Computed values

Crystal & Symmetry & System & Theory & Defect formation energy at mid-gap [eV] \\
\hline
Al$_{3}$N$_{4}$Sc & Cm & native N interstitial (N$_{\mathrm{i}}$), in the growth environment that most promotes this defect & r2SCAN with HSE06 band edges & 4.24 \\
YAgTe2 & P-421m & I on Te's site, in the growth that favours it most & r2SCAN+rVV10 with HSE06 band edges & 1.09 \\